We ran optB88-vdW on Li2CaLa3Co3Cu3 (C2) (remark: doubtful: it includes the strain energy of another functional's geometry) and found that its formation energy is 0.01 eV/atom.
When calcium magnesium silicide (P4/nmm) is calculated with AM05 (remark: doubtful: it includes the strain energy of another functional's geometry), the formation energy is -0.40 eV/atom.
When Mg2La2Cu2Si3Ge (C2) is calculated with vdW-DF-cx (remark: doubtful: it includes the strain energy of another functional's geometry), the formation energy is -0.52 eV/atom.
When PbCd5Te2S4 (P1) is calculated with r²SCAN, the formation energy is -0.66 eV/atom.
When KTaF6 (Fm-3m) is calculated with r²SCAN+rVV10, the formation energy is -3.49 eV/atom.
We ran HSE on Ag2CdSiSe3Te (Cm) and found that its formation energy is -0.42 eV/atom.
When GaAl5SbAs5 (P3m1) is calculated with MS2, the formation energy is -0.46 eV/atom.
When Hf4InPC2 (P-6m2) is calculated with r²SCAN+SOC, the formation energy is -1.04 eV/atom.
We ran N12 on CsAgCdO2 (C2/m) (remark: doubtful: it includes the strain energy of another functional's geometry) and found that its formation energy is -0.65 eV/atom.
When RbCu3SSe (P3m1) is calculated with GGA-PBEsol, the formation energy is -0.43 eV/atom.
When BaRh3B2 (P6/mmm) is calculated with HSE, the formation energy is -0.61 eV/atom.
When La2CuZn (R3m) is calculated with rev-vdW-DF2 (remark: doubtful: it includes the strain energy of another functional's geometry), the formation energy is -0.18 eV/atom.
When YGa2Ge2 (I4/mmm) is calculated with BEEF-vdW (remark: doubtful: it includes the strain energy of another functional's geometry), the formation energy is -0.18 eV/atom.
When Rb3Ag3Sb2 (R-3m) is calculated with PET-OMat-S (machine-learned potential), the formation energy is -0.33 eV/atom.
We ran HSE on YZn2Ge2 (P-3m1) (remark: doubtful: it includes the strain energy of another functional's geometry) and found that its formation energy is -0.41 eV/atom.
When Nb3Al2 (P4/mbm) is calculated with AM05 (remark: doubtful: it includes the strain energy of another functional's geometry), the formation energy is -0.25 eV/atom.
We ran HSE on Ba2Cd3AgGe4 (C222) and found that its formation energy is -0.40 eV/atom.
When BiSb3O8 (C2) is calculated with r²SCAN+D3(BJ)-ATM (remark: doubtful: it includes the strain energy of another functional's geometry), the formation energy is -1.55 eV/atom.
We ran SCAN on ZrWSe3Te (P3m1) (remark: doubtful: it includes the strain energy of another functional's geometry) and found that its formation energy is -0.72 eV/atom.
We ran r²SCAN on LaNiCuSi2 (I-4m2) and found that its formation energy is -0.69 eV/atom.
We ran r²SCAN-L on Sr2Au3Si (R-3m) and found that its formation energy is -0.48 eV/atom.
We ran LDA on CaGa2As2 (R-3m) and found that its formation energy is -0.66 eV/atom.
When HfMo4Se9Te (P3m1) is calculated with BEEF-vdW, the formation energy is -0.46 eV/atom.
When MgAlSiN3 (P2_1) is calculated with HSE, the formation energy is -1.34 eV/atom.
We ran AM05 on CdZn7S5Se3 (P3m1) (remark: doubtful: it includes the strain energy of another functional's geometry) and found that its formation energy is -0.68 eV/atom.
When CaAgSi3 (I4mm) is calculated with r²SCAN, the formation energy is -0.14 eV/atom.
When MgZr2Si (P4/mmm) is calculated with PET-MAD-S 1.6 (machine-learned potential), the formation energy is -0.32 eV/atom.
We ran WC on VNi2Si2 (I4/mmm) (remark: doubtful: it includes the strain energy of another functional's geometry) and found that its formation energy is -0.43 eV/atom.
We ran r²SCAN+D4 on CsRb3AuBr3 (Amm2) and found that its formation energy is -1.64 eV/atom.
We ran PET-MAD-S 1.6 (machine-learned potential) on Nb2TiSnS8 (P-1) (remark: doubtful: it includes the strain energy of another functional's geometry) and found that its formation energy is -1.07 eV/atom.
We ran GGA-PBEsol on ordered Sr0.25Ca0.75S (Cmmm) and found that its formation energy is -2.21 eV/atom.
When LiRuAs (P-62m) is calculated with HSE (remark: doubtful: it includes the strain energy of another functional's geometry), the formation energy is -0.52 eV/atom.